Computed values

HSE06 gives SrCoRhGe$_{2}$ (I$\bar{4}$m2, #119) a maximum absolute site-projected moment within Co spheres of 1.65 μB.
HSE06 gives Co$_{3}$OF$_{5}$ (P$\bar{1}$, #2) a maximum absolute site-projected moment within Co spheres of 2.88 μB and a maximum absolute site-projected moment within O spheres of 0.34 μB.
HSE06 gives RbAs2Cl8 (C2/m) a maximum absolute site-projected moment within Cl spheres of 0.25 μB.
HSE06 predicts that Mg$_{30}$SnVO$_{32}$ (P4/mmm, #123) has a maximum absolute site-projected moment within V spheres of 2.23 μB.
HSE06 predicts that TlMnCrI$_{6}$ (P312, #149) has a maximum absolute site-projected moment within Mn spheres of 4.61 μB and a maximum absolute site-projected moment within Cr spheres of 3.22 μB.
HSE06 predicts that MgCr$_{2}$O$_{2}$(PO$_{4}$)$_{2}$ (P$\bar{1}$, #2) has a maximum absolute site-projected moment within Cr spheres of 1.83 μB and a maximum absolute site-projected moment within O spheres of 0.16 μB.
HSE06 gives Sr$_{2}$MnTiO$_{6}$ (P4/mmm, #123) a maximum absolute site-projected moment within Mn spheres of 2.56 μB.
HSE06 predicts that Cu$_{5}$Cr$_{2}$O$_{2}$(PO$_{4}$)$_{4}$ (C2, #5) has a maximum absolute site-projected moment within Cr spheres of 2.39 μB, a maximum absolute site-projected moment within Cu spheres of 0.79 μB and a maximum absolute site-projected moment within O spheres of 0.14 μB.
HSE06 predicts that LiMn(AsO4)(CO3) (P21) has a maximum absolute site-projected moment within Mn spheres of 2.67 μB.
HSE06 predicts that CsTlAgBr$_{6}$ (C2, #5) has a maximum absolute site-projected moment within Ag spheres of 0.33 μB and a maximum absolute site-projected moment within Br spheres of 0.13 μB.
HSE06 predicts that K$_{3}$AgNi$_{2}$F$_{9}$ (C2/m, #12) has a maximum absolute site-projected moment within Ni spheres of 1.71 μB and a maximum absolute site-projected moment within Ag spheres of 0.59 μB.
HSE06 gives LiTiO2 (P-1) a maximum absolute site-projected moment within Ti spheres of 0.70 μB.
HSE06 predicts that RbPdH2F8 (P-1) has a maximum absolute site-projected moment within Pd spheres of 0.42 μB and a maximum absolute site-projected moment within F spheres of 0.16 μB.
HSE06 predicts that Cs$_{2}$CuMnI$_{6}$ (I4/mmm, #139) has a maximum absolute site-projected moment within Mn spheres of 4.47 μB and a maximum absolute site-projected moment within Cu spheres of 0.30 μB.
HSE06 gives MnCl$_{2}$·2H$_{2}$O (C2/m, #12) a maximum absolute site-projected moment within Mn spheres of 4.22 μB.
HSE06 gives Sr$_{3}$NiScO$_{6}$ (C2/c, #15) a maximum absolute site-projected moment within Ni spheres of 0.88 μB.
HSE06 predicts that orthorhombic Ti₂IBr₂Cl (Pmn2₁, #31) has a maximum absolute site-projected moment within Ti spheres of 1.56 μB.
HSE06 gives Cs$_{4}$K$_{2}$Cd$_{2}$O (C2/m, #12) a maximum absolute site-projected moment within Cd spheres of 0.21 μB.
HSE06 gives SrLa$_{3}$Ni$_{2}$O$_{8}$ (Amm2, #38) a maximum absolute site-projected moment within Ni spheres of 1.59 μB and a maximum absolute site-projected moment within O spheres of 0.10 μB.
HSE06 predicts that TiCl3 (P-1) has a maximum absolute site-projected moment within Ti spheres of 0.81 μB.
HSE06 predicts that SrVO(PO$_{4}$) (C2/c, #15) has a maximum absolute site-projected moment within V spheres of 1.47 μB.
HSE06 predicts that Fe$_{3}$PtP$_{8}$ (P2/m, #10) has a maximum absolute site-projected moment within Fe spheres of 0.83 μB.
HSE06 gives Ba$_{7}$Fe(BO$_{3}$)$_{6}$ (R$\bar{3}$, #148) a maximum absolute site-projected moment within Fe spheres of 4.05 μB.
HSE06 gives Li$_{2}$SrUF$_{8}$ (I$\bar{4}$, #82) a maximum absolute site-projected moment within U spheres of 1.70 μB.